Ga₀.₉₃₇₅Al₀.₀₆₂₅Sb/Al₀.₆₈₇₅Ga₀.₃₁₂₅As₀.₁₈₇₅Sb₀.₈₁₂₅ heterostructure, pseudomorphic on GaSb(001) | HSE06 + spin-orbit coupling | CBM of the second layer relative to the first layer 0.343 eV | VBM of the first layer relative to the second layer 0.354 eV | computed Eg(first layer) 0.640 eV | computed Eg(second layer) 1.337 eV
KTaO₃/AgSb₀.₇₅Ta₀.₂₅O₃ heterostructure, pseudomorphic on SrTiO₃(001) | a dielectric-dependent hybrid + spin-orbit coupling (remark: this method failed a lab check: barrier for electrons) | CBM of the second layer relative to the first layer -0.897 eV
GaAs/In₀.₅Al₀.₅As₀.₀₆₂₅P₀.₉₃₇₅ heterostructure, pseudomorphic on GaAs(001) | HSE06 + spin-orbit coupling | CBM of the second layer relative to the first layer 0.160 eV | VBM of the first layer relative to the second layer 0.711 eV | computed Eg(first layer) 1.304 eV | computed Eg(second layer) 2.175 eV
In0.1875Al0.625Ga0.1875As/AlAs on GaAs(001) | HSE06 + spin-orbit coupling | CBM of the second layer relative to the first layer -0.148 eV | VBM of the first layer relative to the second layer 0.288 eV | computed Eg(first layer) 1.831 eV | computed Eg(second layer) 1.971 eV
Ga₀.₅₆₂₅Al₀.₄₃₇₅P/Ga₀.₃₁₂₅Al₀.₆₈₇₅P heterostructure, pseudomorphic on GaP(001) | HSE06 + spin-orbit coupling | CBM of the second layer relative to the first layer -0.156 eV | VBM of the first layer relative to the second layer 0.143 eV | computed Eg(first layer) 2.216 eV | computed Eg(second layer) 2.203 eV
AlAs/AlSb0.375As0.625 heterostructure, pseudomorphic on AlSb0.375As0.625(001) | HSE06 + spin-orbit coupling | CBM of the second layer relative to the first layer 0.219 eV | VBM of the first layer relative to the second layer -0.349 eV | computed Eg(first layer) 1.689 eV | computed Eg(second layer) 1.559 eV
LaScO₃/La₀.₅Y₀.₅Al₀.₅Lu₀.₅O₃ heterostructure, pseudomorphic on La₀.₅Y₀.₅Al₀.₅Lu₀.₅O₃(001) | a dielectric-dependent hybrid + spin-orbit coupling (remark: this method failed a lab check: barrier for electrons) | CBM of the second layer relative to the first layer 0.708 eV
InP₀.₀₆₂₅As₀.₉₃₇₅/Ga₀.₄₃₇₅Al₀.₅₆₂₅Sb heterostructure, pseudomorphic on GaSb(110) | HSE06 + spin-orbit coupling | CBM of the second layer relative to the first layer 1.316 eV | VBM of the first layer relative to the second layer -0.410 eV | computed Eg(first layer) 0.290 eV | computed Eg(second layer) 1.196 eV
BaZrO3/BiLu0.25Y0.75O3 on BaZrO3(001) | a dielectric-dependent hybrid + spin-orbit coupling (remark: this method failed a lab check: barrier for electrons) | CBM of the second layer relative to the first layer -0.419 eV
Si0.8125Ge0.1875/Ge on Ge(001) | HSE06 + spin-orbit coupling | CBM of the second layer relative to the first layer 0.628 eV | VBM of the first layer relative to the second layer -0.426 eV | computed Eg(first layer) 0.513 eV | computed Eg(second layer) 0.716 eV
Sn₀.₁₂₅Si₀.₈₇₅/Ge₀.₃₄₃₇₅Si₀.₆₅₆₂₅ heterostructure, pseudomorphic on Si(001) | HSE06 + spin-orbit coupling | CBM of the second layer relative to the first layer 0.142 eV | VBM of the first layer relative to the second layer 0.133 eV | computed Eg(first layer) 0.600 eV | computed Eg(second layer) 0.875 eV
Ga₀.₇₅In₀.₂₅Sb/AlSb₀.₇₅As₀.₂₅ heterostructure, pseudomorphic on GaSb(110) | HSE06 + spin-orbit coupling | CBM of the second layer relative to the first layer 0.393 eV | VBM of the first layer relative to the second layer 0.641 eV | computed Eg(first layer) 0.428 eV | computed Eg(second layer) 1.462 eV
LaAlO3/Ag0.5Na0.5SbO3 heterostructure, pseudomorphic on Ag0.5Na0.5SbO3(001) | a dielectric-dependent hybrid + spin-orbit coupling (remark: this method failed a lab check: barrier for electrons) | CBM of the second layer relative to the first layer -3.347 eV
In0.375Ga0.625P/Al0.625Ga0.375As on GaAs(001) | HSE06 + spin-orbit coupling | CBM of the second layer relative to the first layer 0.095 eV | VBM of the first layer relative to the second layer -0.091 eV | computed Eg(first layer) 1.951 eV | computed Eg(second layer) 1.955 eV
AlAs0.75Sb0.25/Al0.5Ga0.5As0.9375Sb0.0625 on GaAs(001) | HSE06 + spin-orbit coupling | CBM of the second layer relative to the first layer 0.324 eV | VBM of the first layer relative to the second layer 0.063 eV | computed Eg(first layer) 1.406 eV | computed Eg(second layer) 1.793 eV
CaZrO₃/PbZrO₃ heterostructure, pseudomorphic on CaZrO₃(001) | a dielectric-dependent hybrid + spin-orbit coupling (remark: this method failed a lab check: barrier for electrons) | CBM of the second layer relative to the first layer -1.604 eV
Cd₀.₆₂₅Mg₀.₃₇₅S₀.₄₃₇₅Se₀.₅₆₂₅/Hg₀.₅Zn₀.₂₅Cd₀.₂₅S₀.₁₈₇₅Se₀.₈₁₂₅ heterostructure, pseudomorphic on InP(001) | HSE06 + spin-orbit coupling | CBM of the second layer relative to the first layer -0.921 eV | VBM of the first layer relative to the second layer -0.676 eV | computed Eg(first layer) 2.324 eV | computed Eg(second layer) 0.728 eV
Ge/Al₀.₉₃₇₅Ga₀.₀₆₂₅As₀.₉₃₇₅Sb₀.₀₆₂₅ heterostructure, pseudomorphic on Ge(110) | HSE06 + spin-orbit coupling (remark: this method failed a lab check: barrier for electrons) | CBM of the second layer relative to the first layer -0.002 eV
In0.375Al0.625N/Al0.25Ga0.75N on ZnO(0001) | HSE06 + spin-orbit coupling | CBM of the second layer relative to the first layer 0.571 eV | computed Eg(second layer) 3.445 eV
Zn₀.₇₅Mg₀.₂₅S₀.₅Se₀.₅/ZnSe heterostructure, pseudomorphic on GaAs(001) | HSE06 + spin-orbit coupling | CBM of the second layer relative to the first layer -0.121 eV | VBM of the first layer relative to the second layer -0.457 eV | computed Eg(first layer) 2.896 eV | computed Eg(second layer) 2.318 eV
Zn₀.₃₁₂₅Cd₀.₆₈₇₅S₀.₄₃₇₅Te₀.₅₆₂₅/ZnTe heterostructure, pseudomorphic on ZnTe(001) | HSE06 + spin-orbit coupling | CBM of the second layer relative to the first layer 0.909 eV | VBM of the first layer relative to the second layer -0.327 eV | computed Eg(first layer) 1.407 eV | computed Eg(second layer) 1.989 eV
Si/Ge₀.₂₁₈₇₅Si₀.₇₈₁₂₅ heterostructure, pseudomorphic on Si(001) | HSE06 + spin-orbit coupling | CBM of the second layer relative to the first layer 0.064 eV | VBM of the first layer relative to the second layer -0.231 eV | computed Eg(first layer) 1.123 eV | computed Eg(second layer) 0.956 eV
Ge₀.₆₈₇₅Si₀.₃₁₂₅/Ge heterostructure, pseudomorphic on Si₀.₅Ge₀.₅(001) | HSE06 + spin-orbit coupling | CBM of the second layer relative to the first layer 0.116 eV | VBM of the first layer relative to the second layer -0.327 eV | computed Eg(first layer) 0.892 eV | computed Eg(second layer) 0.681 eV
In0.3125Ga0.6875As/In0.125Al0.875As on GaP0.5Sb0.5(001) | HSE06 + spin-orbit coupling | CBM of the second layer relative to the first layer 0.610 eV | VBM of the first layer relative to the second layer 0.453 eV | computed Eg(first layer) 0.803 eV | computed Eg(second layer) 1.866 eV
InAs/Al₀.₀₆₂₅Ga₀.₉₃₇₅As₀.₀₆₂₅Sb₀.₉₃₇₅ heterostructure, pseudomorphic on GaSb(001) | HSE06 + spin-orbit coupling | CBM of the second layer relative to the first layer 0.819 eV | VBM of the first layer relative to the second layer -0.519 eV | computed Eg(first layer) 0.263 eV | computed Eg(second layer) 0.563 eV
In₀.₃₇₅Al₀.₆₂₅As₀.₂₅Sb₀.₇₅/Ga₀.₀₆₂₅Al₀.₉₃₇₅Sb heterostructure, pseudomorphic on GaSb(110) | HSE06 + spin-orbit coupling | CBM of the second layer relative to the first layer 0.127 eV | VBM of the first layer relative to the second layer 0.071 eV | computed Eg(first layer) 1.201 eV | computed Eg(second layer) 1.399 eV
LaSc₀.₅Ga₀.₅O₃/KNb₀.₂₅Ta₀.₇₅O₃ heterostructure, pseudomorphic on SrTiO₃(001) | a dielectric-dependent hybrid + spin-orbit coupling (remark: this method failed a lab check: barrier for electrons) | CBM of the second layer relative to the first layer -3.301 eV
InP/In0.5625Ga0.4375P on InP(001) | HSE06 + spin-orbit coupling | CBM of the second layer relative to the first layer 0.158 eV | VBM of the first layer relative to the second layer -0.183 eV | computed Eg(first layer) 1.384 eV | computed Eg(second layer) 1.360 eV
SrZr0.25Hf0.75O3/LaGa0.5Sc0.5O3 on KNbO3(001) | a dielectric-dependent hybrid + spin-orbit coupling (remark: this method failed a lab check: barrier for electrons) | CBM of the second layer relative to the first layer 0.808 eV
Mg₀.₈₇₅Hg₀.₁₂₅Se/Hg₀.₅₆₂₅Cd₀.₄₃₇₅S₀.₈₇₅Te₀.₁₂₅ heterostructure, pseudomorphic on InP(001) | HSE06 + spin-orbit coupling | CBM of the second layer relative to the first layer -1.257 eV | VBM of the first layer relative to the second layer -0.638 eV | computed Eg(first layer) 2.630 eV | computed Eg(second layer) 0.736 eV
Al₀.₆₂₅In₀.₃₇₅Sb/Al₀.₇₅In₀.₂₅Sb heterostructure, pseudomorphic on InAs₀.₅₆₂₅Sb₀.₄₃₇₅(001) | HSE06 + spin-orbit coupling | CBM of the second layer relative to the first layer 0.096 eV | VBM of the first layer relative to the second layer 0.058 eV | computed Eg(first layer) 1.237 eV | computed Eg(second layer) 1.391 eV
Ga0.0625Al0.9375P/Ga0.75Al0.25P heterostructure, pseudomorphic on Ga0.0625Al0.9375P(110) | HSE06 + spin-orbit coupling | CBM of the second layer relative to the first layer 0.412 eV | VBM of the first layer relative to the second layer -0.432 eV | computed Eg(first layer) 2.248 eV | computed Eg(second layer) 2.228 eV